Computed values

Formula  Symmetry  System  Method  Remark  Result
a-ZnSnO3  -  reaction Sn-O + HF → Sn-F + H-O of one molecule with one Sn-O bond, at a representative 1.96 Å Sn–O bond, with the attacked Sn coordinated by 5 O, and the leaving O by 1 Sn and 2 Zn at 110° and 112° to that bond  r²SCAN on r²SCAN+rVV10 geometries  the same calculation in r2SCAN+rVV10 missed its lab check on reaction energies; a learned potential made the glass; other bonds change too; the search is unsure in glasses with a metal; the molecule falls apart with no barrier; the attacked bond doesn't fully break; includes a lasting rearrangement of the glass  energy of reaction from the separated gas molecule and glass, negative when energetically favored -0.61 eV
bare monoclinic HfO2(-111)  -  surface Hf atom (bonded to 6 O, and to F of the adsorbate; 1.2 Å below the adsorbate-free surface's top heavy atom) beside intact adsorbed hexafluorobutadiene, coverage 0.76 per nm²  PBEsol ΔSCF on r²SCAN+rVV10 geometries  its lab check passed, but had no case like this; at best metastable, as a reacted form is lower; less sure for a transition metal in a compound  XPS chemical shift of Hf 4f7/2 from the substrate component 0.30 eV
H_i in a-In-Ti-O (In:Ti = 5:1)  -  155-atom model no. 6  DD-PBE0 + transition-state theory with r²SCAN prefactors  a learned potential made the glass; the activation energy is too high, to judge by measurements on In-Ga-Zn oxides  activation energy of the defect's diffusivity at charge +1, 100 to 400 °C 1.32 eV; lg(D_0 / cm² s⁻¹), charge state +1, Arrhenius fit over 100–400 °C -0.9
dissociation of adsorbed Ni(CH2CHCH2)2 into adsorbed Ni(CH2CHCH2)(CH2CHCH) and H on N(CH3)2-precovered Ni/Si-terminated NiSi(111) (2.6 N(CH3)2/nm²)  -  surface cell area 1.16 nm²  harmonic transition-state theory on optB88-vdW//rev-vdW-DF2  the same calculation in rev-vdW-DF2 missed its lab check on clean surfaces' barriers; the layer rearranges into a higher form than its reference, and a lower one may exist; any barrier to entering the layer is left out; may be too fast, as any rise to the separated fragments isn't counted  log10 γ (reaction probability per gas-phase collision with the surface, no blocking by the layer, 300 °C) 0.0
Zn-Zr co-doped wurtzite AlN with 16.7% Zn and 16.7% Zr on the cation sites  -  (0001) film biaxially strained by +2%, one Al32Zn8Zr8N48 SQS, P reversal in 48 f.u., lowest path found, path unconstrained  DFT (LDA)  not checked against measurements  energy barrier to polarisation reversal, ΔE_b 61.5 meV per formula unit
Ge(100)-p(2×2) (clean, buckled dimers)  -  band of the Ge-Si stretch of Si bonded to three C and Ge (mixed with the motion of the slab's own bonds; one mode per cell) at the reacting site after the step SiMe3(NMe2) → SiMe3* + NMe2*, cell area 1.3 nm²  rev-vdW-DF2  the product may have lower forms  mean internuclear distance r of the bonds taking part in the stretch 2.408 angstrom
hydroxyl-terminated hexagonal La2O3(0001) with a surface OH density of 10.0 nm⁻²  -  O atom (in C3H7AlO; bonded to C and Al) of the adsorbed product of the step O-H* + O-AlMe(OiPr)* → (O)2Al(OiPr)* + CH4 (earlier: AlMe2(OiPr) monomer binds at O-H and loses Me as CH4), coverage 0.83 × 10¹⁴ cm⁻²  r²SCAN ΔSCF on r²SCAN+rVV10 geometries  not checked against measurements; one of several forms of this termination; the surface is metastable, as it has a lower form; the product may have lower forms; a little less sure, as it converged slowly  ΔE_B(O 1s) relative to gas-phase Al(CH3)2(OiPr) (O bonded to C and Al) -1.81 eV; final-state (screening) part of the O 1s shift (relative to O bonded to C and Al in gaseous AlMe2(OiPr)) -0.92 eV
Y2O3 in its bulk form  Ia-3  etch reaction 1/2 Y2O3(s) + 3 Hacnac(g) → Y(acnac)3(g) + 1.5 H2O(g) (acnac = 4-iminopent-2-en-2-olate)  HSE06-D3(BJ)//r²SCAN+rVV10  only r2SCAN+rVV10 has a lab check's verdict  ΔE_rxn per atom removed (overall reaction) 0.89 eV
Bi_2/1T-PtSe2 (monolayer)  -  lowest-lying isomer found, unreacted with the support  rev-vdW-DF2  the same calculation in r2SCAN+rVV10 missed its lab check  binding energy per atom relative to isolated adatoms (positive = bound) 0.96 eV; E_(N−1) + E_1 − E_N (adsorbed clusters and isolated adatom) 1.92 eV; E_b = (E_slab + n E_atom − E_cluster/slab)/n 1.82 eV
the gas-phase dissociation Hf(NMe2)3(SMe) → Hf(NMe2)3 + SMe  -  -  r²SCAN-D4//ωB97X-D3(BJ)  not checked against measurements  bond cleavage energy at 0 K 3.97 eV
pristine (111) facet of bixbyite-phase In2O3  -  etch step CCl4(g) → CCl3 (near the surface, with no covalent bond to it) + Cl (on 2 In), where the CCl3 is held as a cation (CCl4 breaking its C-Cl bond), 1.78 nm² surface cell  r²SCAN+rVV10  so low a frequency is only rough  lower bound on the magnitude of the TS imaginary frequency 132 cm-1
amorphous Ga2O3  -  O atom (bonded to 3 Ga; 3.63 Å from the defect) at interstitial H (charge +1; as a hydroxyl; nearest metals Ga at 2.3 Å, Ga at 2.4 Å, Ga at 2.7 Å, Ga at 2.7 Å and Ga at 3.0 Å)  LAK on r²SCAN geometries  such values missed their lab check; a learned potential made the glass  C_Q(¹⁷O) 4.53 MHz
cubic ruthenium monosilicide (RuSi)  Pm-3m  vacancy-mediated migration of Ti, Si-site substitutional–vacancy pair, vacancy also on the Si site  DFT-r2SCAN  -  Q_B(Ti, TS) from Bader charge analysis 1.40 e; magnetic moment of Ti at the transition state 0 μB; transition-state relaxation volume 3.2 Å³; shortest Ti-Ru interatomic distance at the saddle point 2.32 angstrom
an N vacancy with added OH near the interface of Al2O3 on GaN(0001)  -  1.5 Å into the GaN from interface 1, the Ga face, (0001), of GaN against Al2O3  HISS  one site in one model; shallow levels aren't counted; the passivant doesn't stay bonded at the defect  q(E_F = E_VBM), GaN 2 e; stable charge state at the CBM of GaN 0.00 e
beta-silicon nitride  P6_3/m  vacancy-B pair (V_{N}–B_{Si}), N site in a shell of 3 Si, mean radius 1.73 Å, charge states -1 and -2 with net moments of 1 μB and 0 μB respectively  DFT-r2SCAN  one charge is never the lowest (negative U); the pair isn't bound at some charges; such values missed their lab check  E(q = -1, R_eq of q = -2) − E(q = -1, R_eq of q = -1) 1.84 eV; E(q = -2, R_eq of q = -1) − E(q = -2, R_eq of q = -2) 1.79 eV
amorphous silicon oxycarbide with 9% C and no H (modelled as Si42C10O64)  -  reaction Si-C + HCl → Si-Cl + H-C of one molecule with one Si-C bond, at one 1.89 Å bond picked as typical, with the attacked Si bonded to 2 O and 2 C, and the leaving C to 4 Si at angles of 82°, 112° and 120° to the bond, at the transition state  r²SCAN+rVV10  the glass is a bond-switching model  partial charge of the attacked silicon from Bader analysis 3.03 e; net atomic charge of the leaving C from Bader analysis -2.40 e; Bader effective charge of the Cl atom originating from the molecule -0.56 e; Bader charge of the transferred hydrogen 0.18 e
non-crystalline In–Ga–Zn oxide with [In]:[Ga]:[Zn] = 1:2:1  -  O atom (bonded to 2 Ga and 1 Zn; to 1 In, 2 Ga and 1 Zn without the defect; 2.76 Å from the defect) at interstitial H (charge -1; as a hydroxyl; nearest metals Ga at 2.4 Å, Ga at 2.4 Å, In at 2.8 Å, Ga at 2.9 Å and Ga at 3.0 Å)  DFT-r2SCAN  not checked against measurements; a learned potential made the glass; it may ionize in a larger cell; metals trap two of the electrons, and in HSE06 such forms are almost never as stable as charge +1; includes a lasting rearrangement of the glass; without the cell's charged background, about 0.2 eV higher per unit of positive charge; with the core hole its sign may differ  initial-state chemical shift of the O 1s binding energy from its mean in the defect-free film 0.16 eV; O 1s binding energy shift in the initial-state approximation, relative to the same atom without the defect 0.02 eV
α-alumina  R-3c  Si-C pair (Si_{Al}–C_{Al}), charge -1, spin 1/2, about C1 symmetry, nucleus: O with 3 Al at 1.76 to 1.84 Å, 2.29 Å from the atom with the most spin  r²SCAN on HSE06 geometries  in a test radical the isotropic part was over 25% off the all-electron value  ¹⁷O hyperfine coupling (A_xx + A_yy + A_zz)/3 -76.9 MHz; ¹⁷O anisotropic HFCC A_aniso (A∥ = A_iso + 2A_aniso) -16.7 MHz
indium zinc oxide (amorphous, 1 In per 2 Zn)  -  O atom (bonded to 4 Zn; 3.71 Å from the defect) at interstitial H (charge -1; as a hydroxyl; nearest metals Zn at 2.2 Å, Zn at 2.2 Å, Zn at 2.6 Å, In at 2.7 Å and In at 2.9 Å)  LAK on r²SCAN geometries  such values missed their lab check; a learned potential made the glass; it may ionize in a larger cell; metals trap two of the electrons, and in HSE06 such forms are almost never as stable as charge +1  C_Q(¹⁷O) 1.82 MHz
cubic tungsten (W)  Im-3m  solute Mn on the (110) surface, unreconstructed vicinal (5 4 -1) surface, steps along [1-11], terrace width 11.6 Å, one Mn per 8.2 Å of step length, Mn substituting for a surface-layer W atom at the foot of the step  DFT-PBEsol  converged only to about 0.04 eV  change in work function (Φ − Φ_clean) -0.02 eV
non-crystalline In–Ga–Zn oxide with [In]:[Ga]:[Zn] = 2:1:2  -  In atom (neighbours O at 2.10, 2.10, 2.15, 2.27, 2.34 and 2.34 Å; nearest metal Zn at 2.89 Å; 3.76 Å from the defect) at interstitial H (charge +1; as a hydroxyl; nearest metals Zn at 2.5 Å, Ga at 2.5 Å, Zn at 2.5 Å, In at 2.7 Å and In at 2.7 Å)  HSE06 on r²SCAN geometries  such values missed their lab check, which had only other elements; a learned potential made the glass; includes a lasting rearrangement of the glass  C_Q(¹¹⁵In) -290 MHz; electric field gradient asymmetry parameter 0.59
polar orthorhombic (Pca21) ZrO2 with Al on 12.5% of the cation sites and compensating vacancies on 3.12% of the O sites  -  clamped to the polar phase's (001) plane at +2% biaxial strain, in its own lowest orientation, one quasi-random Zr28Al4O62 cell  r²SCAN+rVV10  the best-oriented polar phase is strongly distorted  volume per cation 34.07 Å³; average in-plane stress (positive = tensile, negative = compressive) 4.5 GPa
a bilayer of HfSSe (Se-Hf-S from the bottom) on HfS2 sliding from AbC AbC to AbC BcA stacking  -  sites lettered from the bottom, anions in capitals, strained to a common lattice  optB86b-vdW  not checked against measurements  a 3.640 angstrom; change in the vacuum-to-vacuum electric potential difference, top minus bottom 32.0 mV; 2D ferroelectric polarization (half the magnitude of the out-of-plane dipole change per area on switching) 0.142 pC/m
single In adatom at a square-microfacet (A-type) step on the Hf(0001) surface  -  -  transition-state theory on PBEsol  the same calculation in r2SCAN+rVV10 missed its lab check on barriers; only a scale, as the barrier is under 3 kT  single-path rate of terrace migration by hopping at 250 °C 1.2e+11 s⁻¹; single-path rate of terrace migration by hopping at 400 °C 2.3e+11 s⁻¹